We ran transition-state theory on ωB97M-V//r²SCAN+rVV10 on the reaction [C4H10O3P]* + Mo(CO)6 → [C4H10O3P]Mo(CO)5* + CO at a full inhibitor layer of butylphosphonic acid (bound by BuPO3H2 + OH* → PC4H10O3* + H2O; 3.4 per nm²), less one molecule per cell, on OH-terminated amorphous SiO2 (4.1 OH nm⁻²) (1.45 nm² cell, gas at 10 Pa) (remark: not checked against measurements; an unconfirmed saddle; one patch of a glass that a learned potential made; the slab has a lower form; with estimated vibrations) and found that its Arrhenius activation energy Ea with the adsorbed state as initial state, T = 250 °C is 1.38 eV, its decadic logarithm of the rate coefficient in s⁻¹ for reaction out of the adsorbed state at 250 °C is -0.9, its log10 of the rate constant of the reverse reaction in s⁻¹ at 250 °C is 5.9 and its log10 of the reactive uptake coefficient at 250 °C is -8.8.

We ran r2SCAN on vacant O site near the junction of GeO2 with the (001) surface of Ge (0.8 Å into the Ge from interface 2, at a site bonded to 2 Ge, Fermi level at the VBM of Ge, against O2 molecules) (remark: one site in one model; not checked against measurements) and found that its formation energy, charge state 0 is 3.17 eV.

We ran r²SCAN+rVV10 on (Nd + F)-doped rutile TiO2 (8-f.u. cell, 1 Ti replaced with Nd, 1 O replaced with F) (lowest arrangement found, stress-free, space group P1) (remark: not checked against measurements; the rutile cell is partly reconstructed) and found that its effective CN of Nd atoms is 6, its max. Nd displacement from ideal site is 0.48 Å, its max. O displacement from ideal site is 0.52 Å and its max. F displacement from ideal site is 0.28 Å.

We ran scalar-relativistic PBE0 on a neutral Ti atom interacting with a neutral Ga atom in vacuum (lowest electronic state found, relative to the separate atoms) (remark: not checked against measurements) and found that its interaction potential at an internuclear distance of 2 Å is 0.116 eV and its interaction potential at an internuclear distance of 2.2 Å is -0.980 eV.

When the gas-phase reaction In(NEtMe)3 → In(NEtMe)2 + NEtMe is calculated with a collision-limit estimate on r²SCAN-D4//PBE0-D3(BJ) (remark: not checked against measurements), the log10 of an upper bound on the high-pressure rate constant in s⁻¹ at 200 °C is 0.1, the log10 of an upper bound on the high-pressure rate constant in s⁻¹ at 300 °C is 3.7 and the log10 of an upper bound on the high-pressure rate constant in s⁻¹ at 400 °C is 6.1.

When the Ge_C defect in 4H-SiC (4H polytype, hexagonal (h) C site, charge +2, 2 unpaired electrons) is calculated with HSE06 (partly with r²SCAN force constants) + T-matrix (remark: not checked against measurements; the defect's scattering is probably a little low; a weak resonance can come from the cell's size; leaves out scattering by the defect's spin or reorientation; rough, as its electronic state depends on the k-points; the force constants are rough), the phonon-scattering resonance frequency f_res is 2.1 THz.

We ran LDA on Be-doped wurtzite ZnO with Be on 8.33% of cation sites ((0001) film at +2% biaxial strain, one quasi-random Zn44Be4O48 cell) (remark: not checked against measurements) and found that its lattice parameter a is 3.204 Å and its cell length c is 4.979 Å.

When the gas-phase dissociative ionization e⁻ + Al(vinyl)Cl → AlCl + C2H3⁺ + 2 e⁻ is calculated with CCSD(T)//ωB97X-D3(BJ) (remark: not checked against measurements), the reaction threshold energy from thermochemistry at 0 K is 10.39 eV.

We ran r2SCAN on ThCr2Si2-type ScCo2Si2 (r2SCAN structure) and found that its Fermi velocity averaged over the Fermi surface is 5.05 ×10⁵ m/s.

We ran rev-vdW-DF2//r²SCAN+rVV10 on CH2 adsorbed on bare Ge(100), with buckled dimers (p(2×2)) (coverage 0.78 per nm², reacted: its C on 2 Ge, inserted into a surface bond, and in the surface 1 Ge-Ge bond opened) (remark: the same calculation in r2SCAN+rVV10 missed its lab check; other products may be lower) and found that its reactive adsorption energy from the gas (negative if exothermic) is -4.16 eV.

When Ga on B's site beside a vacancy of N in free-standing monolayer h-BN is calculated with r²SCAN+rVV10, the lowest-energy charge state for a mid-gap Fermi level is 0.00 e.

We ran TASK on r²SCAN geometries on Cl-doped In2O3 (Ia-3, 4.17% of O sites substituted, 1.9×10²¹ cm⁻³) (periodic array of neutral dopants, at the undoped r2SCAN lattice, no spin-orbit coupling) (remark: the same calculation in HSE06 missed its lab check) and found that its calculated energy gap change due to doping, between the band edges of host character is -0.032 eV.

We ran RPBE//r²SCAN+rVV10 on the etch reaction SnF4(s) + NH3(g) → SnF4(NH3)(g) of SnF4(s) (I4/mmm) (remark: only r2SCAN+rVV10 has a lab check's verdict) and found that its energy of the overall reaction per atom removed is -0.63 eV.

When thermal ALD of RuAl on Al-terminated RuAl(100) from Ru(tmm)(CO)3, then AlCl3, then H2 (doses: 10 Pa for 2 s then 100 Pa for 10 s then 100 Pa for 10 s, with 5 s purges, tmm: trimethylenemethane) is calculated with a mean-field microkinetic model on RPBE//rev-vdW-DF2 (worse than guessing on published processes) (remark: this model missed its lab check; growth from the precursor alone may be false; the model has no sink for the precursor's carbon, so any that stays limits growth; some by-products' volatility is assumed; no growth of RuAl, with solid C favoured; that may be false, as this functional puts deposition too far uphill; not yet steady), the net Al atom uptake per ALD cycle at 400 °C is -0.039 atoms/nm² and the net Ru atom uptake per ALD cycle at 400 °C is 0.00 atoms/nm².

We ran r²SCAN-D4//ωB97X-D3(BJ) on the gas-phase dissociation BMeI → BMe + I (remark: not checked against measurements) and found that its BDE at 0 K is 2.93 eV.

When AlH2Br/W(110) is calculated with rev-vdW-DF2 (remark: some starts fell apart, so it may be short-lived), the smallest bond length between Al of the adsorbate and W of the surface is 2.65 Å, the smallest bond length between H of the adsorbate and W of the surface is 1.82 Å, the r(Al–Br) within the adsorbate is 2.26 Å and the r(Al–H) within the adsorbate is 1.83 Å.

We ran transition-state theory with Eckart tunneling on CCSD(T)//ωB97X-D3(BJ) on the MoOCl3 + HCl abstraction channel of the gas-phase H + MoOCl4 reaction (remark: not checked against measurements; its basis overbinds saddles with such heavy atoms, so the barrier is probably too low) and found that its log10 k at 100 °C (high-pressure limit, k in cm³ molecule⁻¹ s⁻¹) is -10.7, its log10 k at 200 °C (high-pressure limit, k in cm³ molecule⁻¹ s⁻¹) is -10.5, its log10 k at 300 °C (high-pressure limit, k in cm³ molecule⁻¹ s⁻¹) is -10.4 and its log10 k at 400 °C (high-pressure limit, k in cm³ molecule⁻¹ s⁻¹) is -10.2.

When the (N_O–V_In) defect complex in bixbyite In2O3 (charge +4, C1 symmetry) is calculated with RPBE at r²SCAN's lattice (remark: further local modes may be missing), the mean separation of the defect's nitrogen atom from 2 neighbouring oxygen atoms is 1.245 Å.

When Al on Hf's site next to N on O's site in HfZrO4 (Pc) (an ordered alloy, in its lowest form at each charge) is calculated with DD-r²SCAN (remark: the supercell may bias an open shell's anisotropy; not checked against measurements), the gradient of formation energy against tensile biaxial strain, (001) plane, charge +3, p-type limit (EF at VBM) is -76 meV/% and the dE_f/dε (uniaxial stress ∥ [100], tensile ε > 0, q = +3, EF = E_VBM) is -67 meV/%.

When H interstitial in low-density amorphous InGaZnO4 (4.75 g/cm³) (mean over O sites bonded to 3 Ga) is calculated with r2SCAN (remark: a learned potential made the glass; not checked against measurements), the ΔE vs the average O site for the +1 charge state is 0.17 eV.

When gaseous cyclo[CH(SiH3)CHCHCHCH] is calculated with PBE0-D3(BJ), the largest C-C bond distance is 1.48 Å.

When the Ag_Zn defect in wurtzite ZnO (P63mc, No. 186) (charge 0, spin 1/2, about C3v symmetry, nucleus: Ag with 4 O at 2.08 to 2.21 Å, part of the defect and with the most spin) is calculated with HSE06 (remark: transition-metal guests' couplings missed their lab check; the orbital term is left out, and may be large), the isotropic component of the silver-107 hyperfine tensor is 103 MHz and the (A∥ − A_iso)/2 for ¹⁰⁷Ag is -33.9 MHz.

When Y-doped wurtzite Ga0.75Sc0.25N with Y on 16.7% of cation sites (stress-free, one quasi-random Ga28Sc12Y8N48 cell, uniform polarization reversal through the layered hexagonal structure) is calculated with r²SCAN+rVV10 (remark: this method missed its lab check; real films switch at far lower fields), the ideal coercive field from the steepest point of the switching energy profile, forward is 16.4 MV/cm and the intrinsic coercive field for backward switching, from the steepest slope of the energy path is 17.3 MV/cm.

When an O atom (neighbours Ga at 1.85 Å (which has 4 O), Ga at 1.86 Å (5 O), In at 2.23 Å (6 O)) in amorphous In-Ga-Zn oxide (In:Ga:Zn = 1:2:1) (defect-free, quenched sample 1, 1 eV broadening, energy scale calibrated to ZnO's measured peak) is calculated with r²SCAN with a full core hole (remark: not checked against measurements; a learned potential made the glass), the X-ray absorption cross-section σ at O K-edge peak 1 of 2 is 0.99 Mb and the O K-edge absorption cross section at the 2nd of 2 peaks is 1.01 Mb.

We ran HSE06 on Y2Ni2In (P4/mbm, No. 127) (r2SCAN structure) and found that its Sharvin conductance per unit area through the (001) plane is 0.447 ×10¹⁵ S/m², its Sharvin conductance per unit area through the (100) plane is 0.322 ×10¹⁵ S/m², its Sharvin conductance per unit area through the (110) plane is 0.342 ×10¹⁵ S/m², its Sharvin conductance per unit area through the (101) plane is 0.448 ×10¹⁵ S/m² and its Sharvin conductance per unit area through the (111) plane is 0.449 ×10¹⁵ S/m².

When gaseous Mn(CO)4 is calculated with ωB97M(2)//PBE0-D3(BJ) (remark: a ground state's spin is unsure), the energy of the quartet relative to the doublet is 47.0 kJ/mol.

When a substrate-free layer, 1.17 nm thick, parallel to the (010) plane of NiSi (Pnma, No. 62) (7 atomic layers, with 3.5 F atoms/nm² adsorbed in an ordered layer on the top face, 300 K, current along [100]) is calculated with RPBE on rescaled r²SCAN geometries (remark: not checked against measurements), the ballistic conductance normalised to width is 7.66 G₀/nm, the Sharvin conductance per unit cross section GSh/A is 0.500 ×10¹⁵ S/m², the ballistic conductance per unit area normalised by its bulk value is 0.785, the ratio of electrical conductivity to that of the bulk for a common constant relaxation time is 0.518 and the G_bal/G_bal,clean along the same crystal direction is 0.857.

We ran r²SCAN on r²SCAN+rVV10 geometries on Ta-doped 2H-WSe2 (P63/mmc) with 2% of W sites substituted (3.2×10²⁰ cm⁻³) (bulk layered crystal, periodic array of neutral dopants, at the undoped r2SCAN+rVV10 lattice, no spin-orbit coupling) (remark: not checked against measurements) and found that its energy of the conduction valley at 0.25 of the way from K to H relative to the band edge (undoped host) is 0.255 eV, its change on doping in the energy of the conduction valley at 0.25 of the way from K to H relative to the band edge is -0.002 eV, its depth of the valence valley at K below the valence band edge (undoped host) is 0.225 eV and its change on doping in the depth of the valence valley at K below the valence band edge is -0.026 eV.

We ran ωB97M-V//ωB97X-D3(BJ) on the gas-phase dissociation PMe2(OtBu)⁺ → PMe2 + OtBu⁺ (rearranged) (remark: not checked against measurements) and found that its ΔE of dissociation at 0 K is 2.02 eV.

We ran PBEsol on the band of the O-H stretch of OH bonded to Al (5 modes per cell) on hydroxylated α-Al2O3(1-102) (4.1 terminal OH/nm², 4.1 bridging OH/nm²) (1.2 nm² cell) (remark: not checked against measurements; rough, from few k-points) and found that its IR intensity per cell summed over both in-plane directions is 34 km/mol.

When Si-doped Ge (Fd-3m, 3.4×10²⁰ cm⁻³, 0.781 at.% substitutional Si) (periodic array of neutral dopants, at the undoped r2SCAN lattice, no spin-orbit coupling, conduction band edge taken at L) is calculated with HSE06 on r²SCAN geometries (remark: not checked against measurements), the v_doped/v_undoped (conduction band velocity, supercell folding corrected, at the filling level for one electron per dopant) is 1, the conduction-band spectral weight after unfolding, at the energy one electron per impurity atom would reach is 100 %, the proportion of conduction-band wavefunction weight on Si sites at EF assuming one electron per dopant is 0.6 % and the projected weight of the undoped conduction band on the atom to be replaced, at the level one electron per dopant would reach is 0.8 %.

We ran LAK on r²SCAN geometries on a Ga atom (bonded to 4 O; 3.82 Å from the defect) at interstitial H (charge +1; as a hydroxyl; nearest metals Zn at 2.4 Å, Zn at 2.5 Å, Zn at 2.5 Å, Zn at 2.6 Å and Ga at 2.8 Å) in amorphous In-Ga-Zn-O (In:Ga:Zn = 1:3:6) (remark: such values missed their lab check; a learned potential made the glass) and found that its ⁷¹Ga QCC (C_Q) is 13.5 MHz.